First-principles data

formula	symmetry	case	functional	remark	result	lab value
trigonal WMoSe4	P-3m1	vanadium dopant on a Mo site, substituted fraction x = 1/6	PBE+D3(BJ)	-	lattice parameter a 3.282 Å; lattice parameter c 25.29 Å; average of the 6 shortest interatomic distances from the doping site 2.479 Å; relative variation of the volume per atom -0.569 %	-
zinc-blende InP	-	-	GGA-PBE	-	lattice parameter a 5.946 Å; mass density 4.606 g/cc; average nearest-neighbor distance 2.575 Å; average distance between In and its 4 nearest neighbours 2.575 Å	a = 5.869 Å (zincblende, table headed low temperature), density = 4.787 g/cm³ (300 K)
ScGa3Al2N6	P3m1	-	GGA-PBE	-	lattice parameter a 3.230 Å; lattice parameter c 15.74 Å	-
B11 TiAg	-	-	GGA-PBEsol	-	lattice parameter a 2.875 Å; lattice parameter c 8.029 Å	a = 4.11 Å (tP4)
WMoS2Te2	P-6m2	As substituting for S, 1 in 8	rev-vdW-DF2	-	lattice parameter a 3.352 Å; lattice parameter c 13.10 Å; average of the 3 shortest interatomic distances from the doping site 2.576 Å; relative variation of the volume per atom -0.260 %	-
orthorhombic TiNbO4	Imm2	N dopant on an O site (next to 2 Nb and 1 Ti), 6.25% N-doped	r²SCAN	-	lattice parameter a 3.913 Å; b-axis lattice constant 6.146 Å; lattice parameter c 9.015 Å; average of the 3 shortest interatomic distances from the doping site 1.957 Å; relative variation of the volume per atom -0.476 %	-
Ni2CdO4	I41/a	Al substituting for Cd, 1 in 4	GGA-PBEsol	-	lattice parameter a 5.812 Å; lattice parameter c 8.615 Å; average of the 4 shortest interatomic distances from the doping site 1.818 Å; relative variation of the volume per atom -3.476 %	-
tetragonal Sr2NiTeO6	I4/m	Ca dopant on a Sr site, substituted fraction x = 1/6	GGA-PBEsol	not the ground state	lattice parameter a 5.491 Å; lattice parameter c 8.060 Å; average of the 8 shortest interatomic distances from the doping site 2.598 Å; relative variation of the volume per atom -0.972 %	-
monoclinic SnGe2Si3N8	C2	Ga dopant on a Si site (site 1 of 2), substituted fraction x = 1/6	GGA-PBEsol	-	lattice parameter a 9.574 Å; b-axis lattice constant 6.827 Å; lattice parameter c 6.755 Å; average of the 4 shortest interatomic distances from the doping site 1.908 Å; relative variation of the volume per atom 2.134 %	-
monoclinic Cs2LiGaH4F2	C2/m	Ti dopant on a Ga site, substituted fraction x = 1/4	GGA-PBEsol	-	lattice parameter a 10.68 Å; b-axis lattice constant 6.080 Å; lattice parameter c 5.004 Å; average of the 4 shortest interatomic distances from the doping site 1.888 Å; relative variation of the volume per atom 2.586 %	-
monoclinic ZrTiCu2	Cm	Ag dopant on a Ti site (6-fold site), 16.7% Ag-doped	GGA-PBEsol	-	lattice parameter a 6.203 Å; b-axis lattice constant 8.246 Å; lattice parameter c 4.921 Å; average of the 6 shortest interatomic distances from the doping site 2.710 Å; relative variation of the volume per atom -0.031 %	-
monoclinic SnPtS4	P2/m	-	PBE+D3(BJ)	-	lattice parameter a 5.301 Å; b-axis lattice constant 3.628 Å; lattice parameter c 6.251 Å; mass density 6.106 g/cc; average nearest-neighbor distance 2.428 Å; angle between the a and c axes of the conventional cell 90.77 °	-